Simulation summary

We ran LAK on r2SCAN geometries on an O atom (bonded to 1 In and 2 Ga; to 1 In, 2 Ga and 1 Zn without the defect; 2.89 Å from the defect) at an O vacancy holding one H (charge +1; as H on metal; the missing O was bonded to 1 In, 1 Ga and 2 Zn; nearest metals Ga at 1.9 Å, In at 2.3 Å, Zn at 2.6 Å, Zn at 3.1 Å and In at 3.6 Å) in amorphous InGaZnO$_{4}$ (remark: such values missed their lab check; a learned potential made the glass; includes a lasting rearrangement of the glass) and found that its quadrupole coupling C_Q of ¹⁷O is 4.94 MHz.